Calculated properties

We ran HSE06 hybrid DFT on MnGa₂MoO₆ [C2/c] and found that its computed E_gap is 1.95 eV. We ran r2SCAN meta-GGA on ScNiSi2 [Cmcm] and found that its computed E_gap is 0.00 eV. We ran HSE06 hybrid DFT on NaUCl6 [C2/m] and found that its computed E_gap is 3.69 eV. When Zr₅FeRu₄ [P4/mmm] is calculated with r2SCAN meta-GGA, the computed E_gap is 0.00 eV. When RbInI₃ [P1̄] is calculated with HSE06 hybrid DFT, the computed E_gap is 2.94 eV. When C₆H₆BIO₂ [P1̄] is calculated with HSE06 hybrid DFT, the computed E_gap is 4.27 eV. We ran HSE06 hybrid DFT on C16H28CuN4O14 [P-1] and found that its computed E_gap is 4.38 eV. When Ba₂MnTeO₆ [Fm3̄m] is calculated with HSE06 hybrid DFT, the computed E_gap is 2.32 eV. We ran HSE06 hybrid DFT on Rb2KUTe4 [P2/m] and found that its computed E_gap is 0.95 eV. We ran HSE06 hybrid DFT on Cs₂BaSn₂Se₄ [C2/m] and found that its computed E_gap is 1.21 eV. When Na2Cu2NpSe4 [C2/m] is calculated with r2SCAN meta-GGA, the computed E_gap is 0.46 eV. When LiCeOSe [P4/nmm] is calculated with HSE06 hybrid DFT, the computed E_gap is 2.94 eV. When K₂Cu₃(SeO₃)₄ [P1̄] is calculated with r2SCAN+U, the computed E_gap is 2.03 eV. We ran HSE06 hybrid DFT on Ra₂PbTeO₆ [Fm3̄m] and found that its computed E_gap is 2.76 eV. We ran r2SCAN+rVV10 on Na₄PmTm₃Te₈ [R3̄m] (remark: 4f levels left out) and found that its computed E_gap is 1.44 eV. We ran HSE06 hybrid DFT on SrLaAuSe₃ [P2₁/m] and found that its computed E_gap is 0.96 eV.